We ran RPBE on rescaled rev-vdW-DF2 geometries on a layer of atomic F on the Si-terminated C49-TiSi2(021) surface (axes a < c < b, 9.8 F atoms/nm²) (remark: the same calculation in rev-vdW-DF2 missed its lab check on pure metals; the real surface would probably be partly covered by its own adatoms) and found that its mean adsorption energy per F atom (F taken from gaseous HF minus ½ H2, negative if exothermic) is -1.05 eV.

We ran RPBE on rescaled rev-vdW-DF2 geometries on an atomic F overlayer on Mo(111) (F coverage of 9.7 atoms/nm²) (remark: the same calculation in rev-vdW-DF2 missed its lab check on pure metals) and found that its mean adsorption energy per F atom (F taken from gaseous HF minus ½ H2, negative if exothermic) is -1.14 eV.